DFT results

According to r2SCAN+D3(BJ), TaNbI₆Br₂ (C2, no. 5) (-1.5% uniaxial strain along [010]) has a strain energy per atom of 1.754 meV per atom and a uniaxial tensile stress (negative in compression) of -1.101 GPa.
According to EAM (force field), WPd₃Cu₂ (P4/mmm, no. 123) (-2% biaxial strain in the (001) plane) has a strain energy per atom of 4.507 meV per atom and a mean in-plane normal stress in the tension-positive convention of -2.661 GPa.
At the PBEsol level, germanium diselenide (I4̄2d, no. 122) (-1.5% biaxial strain in the (110) plane, other dimensions held) shows a strain energy per atom of 2.024 meV per atom and a mean in-plane normal stress in the tension-positive convention of -0.835 GPa.
At the TM level, calcium oxide (-2.4% uniaxial strain along [110]) shows a strain energy per atom of 5.461 meV per atom and a uniaxial tensile stress (negative in compression) of -4.880 GPa.
According to PET-OMat-S (machine-learned potential), SnGe₂C₃Si₂ (P1, no. 1) (+2.4% biaxial strain in the (001) plane) has a strain energy per atom of 12.02 meV per atom and a mean in-plane normal stress in the tension-positive convention of 5.284 GPa.
At the r2SCAN level, YAsTe (Pnma, no. 62) (+1.5% shear strain between [001] and [100]) (remark: doubtful: the cells may differ in a second way, such as a distortion that only some of them made, so their differences needn't come from the stated change) shows a strain energy per atom of 0.566 meV per atom and a shear stress τ of -0.049 GPa.
At the CHGNet 0.3.0 (machine-learned potential) level, neptunium (P4/nmm, no. 129) (+3% biaxial strain in the (001) plane) (remark: doubtful: it relaxed to a cell whose proportions differ from the given one's by over 8%) shows a strain energy per atom of 12.72 meV per atom and a mean in-plane normal stress in the tension-positive convention of 3.438 GPa.
According to r2SCAN+D4, 87R-SiC (R3m) (+1.6% biaxial strain in the (0001) plane) has a strain energy per atom of 9.971 meV per atom and a mean in-plane normal stress in the tension-positive convention of 9.420 GPa.
According to rSCAN, ordered Si₀.₁₂₅Ge₀.₈₇₅ (P4̄m2, no. 115) (+1.5% uniaxial strain along [001]) has a strain energy per atom of 1.756 meV per atom and a uniaxial tensile stress (negative in compression) of 1.635 GPa.
According to PET-OMat-S (machine-learned potential), CaPt₂Au₄ (I4/mmm, no. 139) (+2.4% uniaxial strain along [110], other dimensions held) has a strain energy per atom of 6.574 meV per atom and a uniaxial tensile stress (negative in compression) of 4.430 GPa.
According to MACE-MPA-0+D3(BJ) (machine-learned potential), mercurous sulfate (P2/c, no. 13) (+2.4% biaxial strain in the (001) plane, other dimensions held) has a strain energy per atom of 5.710 meV per atom and a mean in-plane normal stress in the tension-positive convention of 2.099 GPa.
At the MACE-MPA-0 (machine-learned potential) level, BeCuGaSe3 (Cc) (+0.5% biaxial strain in the (001) plane) shows a strain energy per atom of 0.434 meV per atom and a mean in-plane normal stress in the tension-positive convention of 0.664 GPa.
At the PBEsol level, Ca₂MgNi₄Al₃ (P4̄m2, no. 115) (-0.8% uniaxial strain along [001]) shows a strain energy per atom of 0.136 meV per atom and a uniaxial tensile stress (negative in compression) of -0.466 GPa.
According to PBEsol, Sr₂PtCoSi₂ (P4̄m2, no. 115) (+1.6% biaxial strain in the (001) plane, other dimensions held) (remark: doubtful) has a strain energy per atom of 4.750 meV per atom.
At the LDA level, magnesium hexafluorozirconate (P4/mmm, no. 123) (+2.4% biaxial strain in the (001) plane) shows a strain energy per atom of 15.17 meV per atom and a mean in-plane normal stress in the tension-positive convention of 5.936 GPa.
At the PET-OMat-S (machine-learned potential) level, V2Ti3Si4 (P21/c) (-0.75% biaxial strain in the (001) plane) shows a strain energy per atom of 1.750 meV per atom and a mean in-plane normal stress in the tension-positive convention of -2.595 GPa.
According to EAM (force field), Co₃Pt₂ (P3̄m1, no. 164) (-1.5% biaxial strain in the (0001) plane) has a strain energy per atom of 6.104 meV per atom and a mean in-plane normal stress in the tension-positive convention of -5.113 GPa.
At the r2SCAN level, Ca₂CdPBi (Cmc2₁, no. 36) (-2.25% uniaxial strain along [100], other dimensions held) shows a strain energy per atom of 4.871 meV per atom and a uniaxial tensile stress (negative in compression) of -2.447 GPa.
According to MACE-MPA-0 (machine-learned potential), In₅GaAl₂N₂P₆ (Cm, no. 8) (+2% uniaxial strain along [001], other dimensions held) has a strain energy per atom of 3.609 meV per atom and a uniaxial tensile stress (negative in compression) of 2.654 GPa.
At the PBEsol level, scheelite-type calcium molybdate (+2.25% shear strain between [110] and [001]) shows a strain energy per atom of 0.667 meV per atom and a shear stress τ of 0.742 GPa.
At the PET-OMAD-S (machine-learned potential) level, MgCoNi3O8 (R-3m) (+3% biaxial strain in the (11-20) plane) shows a strain energy per atom of 11.74 meV per atom and a mean in-plane normal stress in the tension-positive convention of 5.950 GPa.
According to r2SCAN, In3AsS3 (Cm) (-2.25% biaxial strain in the (010) plane) has a strain energy per atom of 6.232 meV per atom and a mean in-plane normal stress in the tension-positive convention of -1.560 GPa.
At the PET-MAD-S 1.6 (machine-learned potential) level, Ca₃Ag₂Ga (P4/mmm, no. 123) (+2% biaxial strain in the (100) plane) shows a strain energy per atom of 3.659 meV per atom and a mean in-plane normal stress in the tension-positive convention of 1.239 GPa.
At the EAM (force field) level, Co₂Pt₂PdNi (P4mm, no. 99) (+0.75% biaxial strain in the (001) plane) shows a strain energy per atom of 0.656 meV per atom and a mean in-plane normal stress in the tension-positive convention of 1.085 GPa.
According to r2SCAN, WZ indium arsenide (+2.25% shear strain between [0001] and [1-100]) has a strain energy per atom of 1.042 meV per atom and a shear stress τ of 0.521 GPa.
At the SevenNet-0+D3(BJ) (machine-learned potential) level, cesium uranyl chloride (C2/m, no. 12) (+0.75% biaxial strain in the (001) plane) shows a strain energy per atom of 0.227 meV per atom and a mean in-plane normal stress in the tension-positive convention of 0.159 GPa.
According to PET-OMat-S (machine-learned potential), La₂YScO₆ (P6̄m2, no. 187) (-3% uniaxial strain along [0001], other dimensions held) has a strain energy per atom of 17.91 meV per atom and a uniaxial tensile stress (negative in compression) of -9.848 GPa.
According to r2SCAN, SrFe₂Se₄ (I4/m, no. 87) (+1.6% biaxial strain in the (001) plane) (remark: doubtful) has a strain energy per atom of 2.230 meV per atom and a mean in-plane normal stress in the tension-positive convention of 0.953 GPa.
At the r2SCAN+rVV10 level, C₆H₄F₈N₂O₆ (P1̄, no. 2) (+1.6% biaxial strain in the (100) plane, other dimensions held) shows a strain energy per atom of 0.508 meV per atom and a mean in-plane normal stress in the tension-positive convention of 0.471 GPa.
According to PET-MAD-S 1.6 (machine-learned potential), Sc₇Ge₂Te₂ (Imm2, no. 44) (+0.75% uniaxial strain along [001]) has a strain energy per atom of 0.337 meV per atom and a uniaxial tensile stress (negative in compression) of 0.641 GPa.
At the HSE06 level, Li₂RhGa (F4̄3m, no. 216) (-2.4% biaxial strain in the (001) plane) (remark: doubtful) shows a strain energy per atom of 1.386 meV per atom.
At the vdW-DF-cx level, chalcopyrite CuBSe₂ (-4.5% biaxial strain in the (001) plane) shows a strain energy per atom of 34.40 meV per atom and a mean in-plane normal stress in the tension-positive convention of -7.575 GPa.